compound  symmetry  functional  remark  density of states within about 0.4 eV of the Fermi level [states/eV per atom]  energy relative to the P-6m2 order with 0% unlike pairs [meV/atom]
TiSSe  P6_3mc  GFN1-xTB (tight binding)  doubtful: it relaxed to a cell whose proportions differ from the given one's by over 8%  0.821  -7.209